DFT results

HSE06 hybrid DFT gives triclinic KCoNpN<sub>3</sub> (No. 2) a calculated band gap of 0.56 eV. HSE06 hybrid DFT predicts that monoclinic K<sub>2</sub>NdP<sub>2</sub>S<sub>7</sub> (No. 14) (remark: 4f levels left out) has a calculated band gap of 3.30 eV. HSE06 hybrid DFT predicts that hexagonal NaV(NH<sub>3</sub>)O<sub>3</sub> (No. 173) has a calculated band gap of 5.40 eV. r2SCAN meta-GGA predicts that tetragonal LaMg<sub>4</sub>Ga<sub>3</sub> (No. 123) has a calculated band gap of 0.00 eV. HSE06 hybrid DFT predicts that tetragonal Sr<sub>3</sub>Sn<sub>2</sub>O<sub>7</sub> (No. 139) has a calculated band gap of 3.90 eV. HSE06 hybrid DFT predicts that triclinic C<sub>8</sub>H<sub>18</sub>N<sub>2</sub>O<sub>12</sub>Se<sub>2</sub>V<sub>2</sub> (No. 2) has a calculated band gap of 3.93 eV. r2SCAN meta-GGA gives trigonal SrZrPt<sub>2</sub>Zn<sub>2</sub> (No. 164) a calculated band gap of 0.00 eV. HSE06 hybrid DFT predicts that PtZr6Cl15 (Im-3m) has a calculated band gap of 0.00 eV. HSE06 hybrid DFT predicts that rhombohedral Rb<sub>2</sub>CdP<sub>2</sub>O<sub>6</sub> (No. 166) has a calculated band gap of 5.02 eV. r2SCAN meta-GGA predicts that orthorhombic Ca<sub>2</sub>CuNiN<sub>2</sub> (No. 47) has a calculated band gap of 0.00 eV. HSE06 hybrid DFT gives monoclinic CaMgB<sub>2</sub>O<sub>5</sub> (No. 14) a calculated band gap of 7.36 eV. r2SCAN meta-GGA predicts that tetragonal MnNiRh<sub>2</sub> (No. 123) has a calculated band gap of 0.00 eV. HSE06 hybrid DFT gives WK₂Br₄Cl₂ (C2/m) a calculated band gap of 1.22 eV. r2SCAN meta-GGA gives orthorhombic Ti<sub>3</sub>Ni<sub>2</sub>Cu (No. 65) a calculated band gap of 0.00 eV. GW (G₀W₀@r2SCAN) gives half-Heusler LiCdAs (No. 216) a calculated band gap of 0.68 eV. HSE06 hybrid DFT predicts that monoclinic SrAl<sub>2</sub>Br<sub>8</sub> (No. 13) has a calculated band gap of 5.26 eV. r2SCAN meta-GGA predicts that cubic Ta<sub>5</sub>AuS (No. 216) has a calculated band gap of 0.00 eV. HSE06 hybrid DFT gives Ba(VO)2(PO4)2 (P21/c) a calculated band gap of 3.88 eV. HSE06 hybrid DFT predicts that monoclinic Ag<sub>5</sub>ScSe<sub>4</sub> (No. 12) has a calculated band gap of 0.16 eV. HSE06 hybrid DFT predicts that triclinic C<sub>5</sub>H<sub>18</sub>N<sub>2</sub>O<sub>21</sub>Se<sub>6</sub>V<sub>3</sub> (No. 1) has a calculated band gap of 3.88 eV. HSE06 hybrid DFT predicts that CsAmI6 (R-3m) has a calculated band gap of 0.00 eV. HSE06 hybrid DFT predicts that triclinic C<sub>20</sub>H<sub>13</sub>ClS (No. 2) has a calculated band gap of 2.34 eV. r2SCAN+U gives Rb6ZnCoO5 (Cm) a calculated band gap of 1.55 eV. HSE06 hybrid DFT predicts that CsSmO2 (P63/mmc) (remark: 4f levels left out) has a calculated band gap of 4.23 eV. HSE06 hybrid DFT predicts that cubic RbSrCoH<sub>6</sub> (No. 216) has a calculated band gap of 4.32 eV. HSE06 hybrid DFT gives rhombohedral SrPdCl<sub>6</sub> (No. 166) a calculated band gap of 1.75 eV. r2SCAN meta-GGA gives Ti2VAuN (P4/mmm) a calculated band gap of 0.00 eV. HSE06 hybrid DFT gives triclinic C<sub>8</sub>H<sub>18</sub>Cl<sub>3</sub>O<sub>5</sub>Pr (No. 2) (remark: 4f levels left out) a calculated band gap of 6.54 eV. HSE06 hybrid DFT predicts that cubic Pd<sub>2</sub>CuAu (No. 225) has a calculated band gap of 0.00 eV. HSE06 hybrid DFT gives PuCuSbH (P3m1) a calculated band gap of 0.50 eV. HSE06 hybrid DFT predicts that Rb2Li2US4 (C2/m) has a calculated band gap of 2.86 eV. HSE06 hybrid DFT predicts that AgBiCr2O8 (I-4) has a calculated band gap of 2.54 eV.